Computed values

| crystal | symmetry | case | method | remark | result |
|---|---|---|---|---|---|
| monoclinic NiRu5Si6 | C2/m | -2% [010] uniaxial strain | r²SCAN | - | lattice parameter a 12.39 Å; length of lattice vector b 4.033 Å; c-axis length 7.147 Å; density ρ 8.312 g/cm3; nearest-neighbor distance averaged over all atoms 2.474 Å; shortest Ni–neighbor distance in the first coordination shell 2.460 Å |
| orthorhombic Ag2AlBaSe4 | I222 | - | DFT-LDA | - | near-Fermi-level density of states (DOS, window half-width ≈ 0.2 eV) 0.356 states/eV per atom |
| monoclinic O8Zn2Zr3 | C2/m | - | SevenNet-l3i5 (machine-learned potential) | - | formation energy from the elements -2.59 eV atom⁻¹ |
| monoclinic Co4Ni3Pt | P2/m | - | SevenNet-l3i5 (machine-learned potential) | - | VRH shear modulus G 92.59 GPa; aggregate Young's modulus Y (VRH) 244.9 GPa; ν_VRH 0.323; polycrystalline longitudinal elastic wave velocity v_l 5.671 km/s; v_t (polycrystal) 2.901 km/s; elastic-constant Debye temperature T_D 429.3 K |
| cubic BaBiN3 | Pm-3m | - | r²SCAN | - | near-Fermi-level density of states (DOS, window half-width ≈ 0.2 eV) 1.106 states/eV per atom; VRH shear modulus G 35.59 GPa; aggregate Young's modulus Y (VRH) 95.21 GPa; single-crystal elastic constant C11 216.5 GPa; single-crystal elastic constant C12 38.32 GPa; single-crystal elastic constant C44 17.11 GPa |
| monoclinic Li2MgS2SiTe2 | C2 | - | DFT-LDA | doubtful: it includes the strain energy of another functional's geometry | formation energy from the elements -0.91 eV atom⁻¹ |
| Rb2Pb3Te5 | C2/m | - | GGA-PBEsol | - | B_0 18 GPa |
| triclinic Al6As2PSb3 | P1 | constrained to the Ga6PAs2Sb3 lattice | GW (G₀W₀@r2SCAN) | - | computed min. direct gap 1.584 eV |